{"compound": "Hf adatom on a free-standing 1T-PtSe2 monolayer containing a single top-layer Se vacancy", "method": "r²SCAN+rVV10", "remark": "not checked against measurements; may not be converged; from below, a trap on the path costs more to leave", "crossing barrier from the upper face to the lower face, with the landed adatom as initial state [eV]": 3.63, "Eb(bottom→top) through the sheet, referenced to the landing site [eV]": 0.20}
{"compound": "an isolated pair of neutral Fe and Pb atoms", "system": "lowest electronic state found, positive if the Pb end is positive", "method": "scalar-relativistic r²SCAN", "dipole moment at a separation of 0.35 Å [D]": -1.74, "dipole moment at a separation of 0.4 Å [D]": -1.30, "dipole moment at a separation of 0.45 Å [D]": 1.94, "dipole moment at a separation of 0.5 Å [D]": 3.17, "dipole moment at a separation of 0.6 Å [D]": 3.75, "dipole moment at a separation of 0.7 Å [D]": 4.00}
{"compound": "gas-phase reaction [ZnMeCl]2 → 2 ZnMeCl", "method": "ωB97M-V//PBE0-D3(BJ) in PySCF", "remark": "not checked against measurements", "ΔH_298K of dissociation [kJ mol⁻¹]": 75.6}
{"compound": "MoBr4 on Mo(110) with 5.3 preadsorbed I atoms per nm²", "system": "cell cross-section 1.12 nm^2", "method": "rev-vdW-DF2", "remark": "the layer rearranges into a higher form than its reference, and a lower one may exist", "Bader charge on the adsorbate (net) [e]": -1.06, "change in surface work function after adsorption [eV]": 0.86, "top harmonic vibrational frequency of the adsorbed species [cm⁻¹]": 235}
{"compound": "gaseous PO2", "system": "name: phosphorus dioxide", "method": "ωB97M-V//ωB97X-D3(BJ)", "energy change on structural relaxation of the cation after vertical ionization [eV]": -0.89, "energy of the relaxed anion relative to the anion at the neutral geometry [eV]": -0.33}
{"compound": "disordered RuO2 layer on Ru(0001), with 3.8 OH per nm² (a model of ruthenium's native oxide)", "system": "reaction O-H* + HfCl4 → O-HfCl3* + HCl, simulation cell cross-section 1.57 nm²", "method": "RPBE//r²SCAN+rVV10", "remark": "not checked against measurements; its electronic state is in doubt; one patch of a glass that a learned potential made", "reaction energy before product desorption, relative to the separated reactants [eV]": 0.94, "ΔE_rxn (separated reactants → separated products) [eV]": 0.84, "gaseous product desorption energy [eV]": -0.09}
{"compound": "single Li atom on unsupported 1H-phase WS2 monolayer with one W atom removed", "method": "rev-vdW-DF2 on r²SCAN+rVV10 geometries", "remark": "the same calculation in r2SCAN+rVV10 missed its lab check", "E_ads at the most favorable site, referenced to the isolated atom, positive for binding [eV]": 4.11, "energy at the penetration transition state, referenced to the free atom [eV]": -3.37, "energy change from an adatom on the pristine sheet to the most stable site [eV]": -2.82, "energy difference between the penetration transition state and an adatom on the pristine sheet, positive if the transition state is higher [eV]": -2.08}
{"compound": "amorphous Al2O3 surface bearing 7.2 OH groups per nm²", "system": "reaction OH* + CF3C2H4SH → C3H4F3S* + H2O, 1.11 nm² surface unit cell, gas-phase pressure of 10 Pa", "method": "transition-state theory on r²SCAN+rVV10", "remark": "this method missed its lab check on sticking probabilities; a lower path may exist; one patch of a glass that a learned potential made; the slab has a lower form", "Arrhenius activation energy of the reaction from the adsorbed state at 250 °C [eV]": 0.90, "log10 of the first-order pre-exponential factor for reaction of the adsorbed species in s⁻¹ at 250 °C": 12.0, "log10 of the forward rate constant from the adsorbed state (s⁻¹) at 250 °C": 3.4, "log10 of the backward rate constant (s⁻¹) at 250 °C": 3.9, "log10 of the fraction of impinging molecules that react at 250 °C": -6.3}